DD-PBE0 on HSE06 geometries predicts that Rh on Hf's site in monoclinic HfO2 (space group P21/c) (charge +1, spin 1, about C1 symmetry, nucleus: O with 1 Rh at 2.09 Å and 3 Hf at 2.17 to 2.30 Å, 2.09 Å from the atom with the most spin) has an isotropic ¹⁷O hyperfine constant A_iso of -2.47 MHz, a ¹⁷O dipolar hyperfine coupling T (A∥ = a_iso + 2T) of -2.68 MHz, an electric quadrupole interaction constant eQV_zz/h of O-17 of -4.37 MHz and a local spin population from Voronoi analysis of 0.019 electrons.
r²SCAN on HSE06 geometries gives a complex of Al-site Zr and O-site Cl in α-Al2O3 (space group R-3c) (charge 0, spin 1, about C1 symmetry, nucleus: O with 3 Al at 1.82 to 1.95 Å and 1 Zr at 2.31 Å, 2.31 Å from the atom with the most spin) (remark: the ground state is unsure; in a test radical the isotropic part was over 25% off the all-electron value) an isotropic ¹⁷O hyperfine constant A_iso of -10.9 MHz and a ¹⁷O dipolar hyperfine coupling T (A∥ = a_iso + 2T) of -1.52 MHz.
HSE06 predicts that La on Zr's site in monoclinic ZrO2 (space group P21/c) (charge +2, spin 3/2, about C1 symmetry, nucleus: O with 3 Zr at 2.09 to 2.27 Å and 1 O at 2.31 Å, 8.04 Å from the atom with the most spin) (remark: a lower, rearranged state exists) has an isotropic ¹⁷O hyperfine constant A_iso of -18.3 MHz, a ¹⁷O dipolar hyperfine coupling T (A∥ = a_iso + 2T) of -22.4 MHz, an electric quadrupole interaction constant eQV_zz/h of O-17 of -7.01 MHz, a quadrupole asymmetry parameter of 0.22, a local spin population from Voronoi analysis of 0.424 electrons and an integrated s spin density inside the atomic PAW sphere of 0.010 electrons.